DFT results

formula, system, functional, remark, result
a-SiO2 (4.1 OH/nm²), "reaction Ru(PhEt)(Et-chd) → Ru(PhEt)* + Et-chd (Ru(PhEt)(Et-chd) = (1-ethyl-1,4-cyclohexadiene)(ethylbenzene)ruthenium) at a full inhibitor layer of (dimethylamino)trimethylsilane (bound by SiMe3(NMe2) + H* → SiC3H9* + C2H7N; 2.8 per nm²), surface cell area 1.45 nm², p = 10 Pa", transition-state theory on optB88-vdW//r2SCAN+rVV10, "not checked against measurements; a higher saddle may lie on the way; crowded by its periodic images; from a constrained structure, not a true saddle; one patch of a glass that a learned potential made; other bonds change too; the constraint may raise the top; the slab has a lower form; the top is only rough; with estimated vibrations", "log10 of the net rate per site in s⁻¹, ignoring competing reactions (150 °C) -39.5; log10 of the net rate per site in s⁻¹, ignoring competing reactions (250 °C) -32.4; log10 of the net rate per site in s⁻¹, ignoring competing reactions (350 °C) -27.5"
a-Al2O3 (7.2 OH/nm²), "reaction C5HF6O2* + H* → Hhfac at a full inhibitor layer of hexafluoroacetylacetone (enol) (bound by Hhfac + OH* → C5HO2F6* + H2O; 2.7 per nm²), surface cell area 1.11 nm²", transition-state theory on optB88-vdW//r2SCAN+rVV10, r2SCAN+rVV10 missed its lab check on layers' densities and losses; one patch of a glass that a learned potential made; the loss may only thin the layer; the slab has a lower form, "log10 of the net rate per site in s⁻¹, ignoring competing reactions (150 °C) -3.9; log10 of the net rate per site in s⁻¹, ignoring competing reactions (250 °C) 0.5; log10 of the net rate per site in s⁻¹, ignoring competing reactions (350 °C) 3.4; log10 of the net rate per site in s⁻¹, ignoring competing reactions (450 °C) 5.5"
bare TiN(100), "reaction [C2H3O2]* + Ru(EtCp)2 → EtCp* + [C2H3O2]Ru(EtCp)* (Ru(EtCp)2 = bis(ethylcyclopentadienyl)ruthenium) at a full inhibitor layer of acetic acid (bound by AcOH → C2H3O2* + ½ H2; 5.6 per nm²), 1.78 nm² cell, gas at 10 Pa", transition-state theory on optB88-vdW//r2SCAN+rVV10, "not checked against measurements; from a constrained structure, not a true saddle; the final products' energy is unknown; with estimated vibrations", "log10 of the net rate per site in s⁻¹, ignoring competing reactions (150 °C) -51.2; log10 of the net rate per site in s⁻¹, ignoring competing reactions (250 °C) -41.6; log10 of the net rate per site in s⁻¹, ignoring competing reactions (350 °C) -35.0"
bare cobalt(0001), "reaction [C6H17N2Si]* + CoCp2 → C5H5* + [C6H17N2Si]Co(C5H5)* (CoCp2 = bis(cyclopentadienyl)cobalt) at a full inhibitor layer of bis(dimethylamino)dimethylsilane (bound by SiMe2(NMe2)2 → SiC6H17N2* + ½ H2; 0.7 per nm²), surface cell area 1.47 nm², p = 10 Pa", transition-state theory on rev-vdW-DF2//r2SCAN+rVV10, "not checked against measurements; the product can fall back, so it assumes a further step that takes 1 s; with estimated vibrations", "log10 of the net rate per site in s⁻¹, ignoring competing reactions (150 °C) -5.7; log10 of the net rate per site in s⁻¹, ignoring competing reactions (250 °C) -6.9; log10 of the net rate per site in s⁻¹, ignoring competing reactions (350 °C) -7.9"
a-Si3N4 slab terminated by NH2 (4.3 nm⁻²) and NH (4.3 nm⁻²), "reaction N-H* + Hf(NEtMe)4 → N-Hf(NEtMe)3* + HNEtMe (Hf(NEtMe)4 = tetrakis(ethylmethylamido)hafnium) at a full inhibitor layer of acetylacetone (enol) (bound by Hacac + NH2* → C5H7O2* + NH3; 3.4 per nm²), surface cell area 1.16 nm², p = 10 Pa", transition-state theory on r2SCAN+rVV10, "not checked against measurements; from a constrained structure, not a true saddle; its edge-sharing tetrahedra may be unusually reactive; one patch of a glass that a learned potential made; the final products' energy is unknown; the slab has a lower form; with estimated vibrations", "log10 of the net rate per site in s⁻¹, ignoring competing reactions (150 °C) -85.3; log10 of the net rate per site in s⁻¹, ignoring competing reactions (250 °C) -70.0; log10 of the net rate per site in s⁻¹, ignoring competing reactions (350 °C) -59.6"
bare tungsten(110), "reaction MoO2Cl2 → MoO2Cl* + Cl* at a full inhibitor layer of aniline (bound by aniline → C6H6N* + ½ H2; 2.0 per nm²), surface cell area 1.48 nm², p = 10 Pa", transition-state theory on rev-vdW-DF2//r2SCAN+rVV10, "not checked against measurements; an unconfirmed saddle; the product can fall back, so it assumes a further step that takes 1 s; with estimated vibrations", "log10 of the net rate per site in s⁻¹, ignoring competing reactions (250 °C) 4.1; log10 of the net rate per site in s⁻¹, ignoring competing reactions (400 °C) 3.5; log10 of the net rate per site in s⁻¹, ignoring competing reactions (550 °C) 2.9"
2×1-reconstructed Si(100) with both atoms of each dimer terminated by one H apiece, "reaction Si-H* + SiHCl3 → Si-SiHCl2* + HCl, surface cell area 1.18 nm², p = 10 Pa", transition-state theory on ωB97M-V//r2SCAN+rVV10, r2SCAN+rVV10 missed its lab check on sticking probabilities; with estimated vibrations, "log10 of the net rate per site in s⁻¹, ignoring competing reactions (150 °C) -20.4; log10 of the net rate per site in s⁻¹, ignoring competing reactions (250 °C) -16.4; log10 of the net rate per site in s⁻¹, ignoring competing reactions (350 °C) -13.7; log10 of the net rate per site in s⁻¹, ignoring competing reactions (450 °C) -11.7"
amorphous HfO2 with 6.7 OH per nm², "reaction [C2H3O2]* + Hf(OtBu)4 → OtBu* + [C2H3O2]Hf(OtBu)3* (Hf(OtBu)4 = tetrakis(tert-butoxo)hafnium) at a full inhibitor layer of acetic acid (bound by AcOH + OH* → C2H3O2* + H2O; 6.7 per nm²), 1.19 nm² cell, gas at 10 Pa", transition-state theory on optB88-vdW//r2SCAN+rVV10, "not checked against measurements; crowded by its periodic images; from a constrained structure, not a true saddle; one patch of a glass that a learned potential made; other bonds change too; the product can fall back, so it assumes a further step that takes 1 s; with estimated vibrations", "log10 of the net rate per site in s⁻¹, ignoring competing reactions (150 °C) -25.9; log10 of the net rate per site in s⁻¹, ignoring competing reactions (250 °C) -25.0; log10 of the net rate per site in s⁻¹, ignoring competing reactions (350 °C) -24.4"